1. Zr2TiSe6 [C2/m]: r2SCAN+rVV10 energy cost of exfoliation per unit area (ΔE_exf) 19.7 meV Å⁻², E_exf per atom 78 meV/atom, exfoliation energy for a more favorable stacking order 19.9 meV Å⁻², depth of the monolayer valence band maximum below the vacuum level 5.75 eV
2. Lu2Ti4O11 [C2/c], interstitial hydrogen atom: r2SCAN with HSE06 band edges (remark: further charges may be stable) emission FWHM at 300 K for hole capture in charge state 0 0.64 eV
3. K2ReOCl5 (100) surface [Pnma], terminated by half a layer of Cl over Cl, from the bulk band edges: r2SCAN+rVV10 ionization potential 5.60 eV
4. LaCuZnP2 (11-20) surface [P3m1], terminated by LaCuZnP2 over LaCuZnP2: r2SCAN meta-GGA average surface stress (f_xx + f_yy)/2 (positive in tension) 0.5 N/m
5. LaAlO3 [R-3c], migration of the titanium interstitial, rhombohedral, +2 charge state: r2SCAN meta-GGA (remark: At the highest saddle the closed shell isn't the lowest electronic state; If the spin changes on the way, to 2 unpaired electrons, the barrier in r2SCAN could be as low as 0.64 eV; If the spin changes on the way, to 2 unpaired electrons, the barrier in HSE06 could be as low as 0.59 eV) E_m along [1 2 -1] 1.18 eV, E_m (3D, upper bound) 1.22 eV
6. YTi0.25Fe0.75O3 [Pnma], random alloy: r2SCAN+U mean atomic volume 11.4 A^3/atom
7. Mg2SiSe4 [Pnma], substitutional cobalt on the magnesium site, Wyckoff site 4a, x = 0, y = 0, z = 0: r2SCAN with HSE06 band edges zero-phonon line energy E_ZPL for capture of a hole by the defect with charge -1 2.13 eV, Franck–Condon relaxation energy on hole trapping by the -1 charge state 0.22 eV, free-to-bound emission peak (radiative hole capture, initial q = -1) 1.91 eV, emission FWHM at 300 K for hole capture in charge state -1 0.25 eV
8. InSiTe3 [C2/m], tellurium-site vacancy, Wyckoff site 4i, x = 0.25, y = 0, z = 0.26: r2SCAN+rVV10 with HSE06 band edges N_unpaired (q = +2) 0.00, N_unpaired (q = +1) 1, N_unpaired (q = 0) 0.00
9. MgSb2O4 [P42/mbc], neutral O vacancy, site 8g at 0.18 0.68 0.25, O-rich: r2SCAN meta-GGA defect formation enthalpy ΔH_f 3.93 eV
10. Sc3Ni2Si4 (100) surface [Pnma], terminated by half a layer of Sc over Sc: r2SCAN meta-GGA average surface stress (f_xx + f_yy)/2 (positive in tension) 1.0 N/m
11. 6H-BaRuO3: r2SCAN meta-GGA E_form -2.04 eV per atom
12. Tm3Al2 (101) surface [P4_2/mnm], terminated by Tm over Al: r2SCAN meta-GGA surface formation energy 1.19 J m⁻²
13. BaCo(SeO3)2 (100) surface [Pnma], terminated by SeO2 over O, from the bulk band edges: HSE06 hybrid DFT ionization potential 6.91 eV
14. V3Ge0.75Ga0.25 [Pm-3n], random alloy: r2SCAN meta-GGA mean nearest-neighbour V–Ge distance 2.66 Å, mean nearest-neighbour V–Ga distance 2.67 Å
15. Cu2ScO4 (111) surface [C2/c], terminated by half a layer of Cu over 2 O: r2SCAN meta-GGA surface formation energy 1.27 J m⁻²
16. Ag3NSeO3 [R3c], substitutional sulfur on the nitrogen site: HSE06 hybrid DFT trap level E_t − E_v (+/0) 1.13 eV, trap depth E_c − E_t (+/0) 0.73 eV, trap level E_t − E_v (0/-) 1.30 eV, trap depth E_c − E_t (0/-) 0.56 eV
17. La3AgSiS7 [P6_3], silver-site vacancy: r2SCAN with HSE06 band edges N_unpaired (q = +1) 2, N_unpaired (q = 0) 1, N_unpaired (q = -1) 0.00
18. Ag2MgSiS4 [I-4], substitutional dysprosium on the silver site, Wyckoff site 2c, atomic coordinates 0, 0.5, 0.25: HSE06 hybrid DFT (remark: further charges may be stable; 4f levels left out) trap level E_t − E_v (2+/+) 1.91 eV, trap depth E_c − E_t (2+/+) 1.02 eV, trap level E_t − E_v (+/0) 2.65 eV, trap depth E_c − E_t (+/0) 0.28 eV
19. ScZr2Cu3Al3 (010) surface [Amm2], terminated by half a layer of ScCuAl over Al: r2SCAN meta-GGA mean surface energy γ 1.99 J m⁻², average isotropic surface stress (positive = tensile) 1.2 N/m
20. Y6VO12 (21-31) surface [R-3], terminated by O over O and 2 O: r2SCAN meta-GGA average surface stress (f_xx + f_yy)/2 (positive in tension) 1.7 N/m
21. chalcopyrite Ga0.5Al0.5P (110) surface, terminated by GaAlP2 over GaAlP2: r2SCAN meta-GGA surface formation energy 0.98 J m⁻²
22. Sc3Mg2In [P-3m1], dilute Si solute: r2SCAN meta-GGA (remark: it replaces Mg) enthalpy of solution at saturation 0.74 eV, solute relaxation volume -13.7 Å³ per solute atom
23. alpha-GaN, substitutional tin on the gallium site paired with an interstitial fluorine atom: r2SCAN meta-GGA trap level E_t − E_v (+/0) -0.33 eV
24. GexSn1−xS (x = 0.375) [Pnma], statistically disordered mixed crystal: HSE06 hybrid DFT calculated band gap E_g 1.40 eV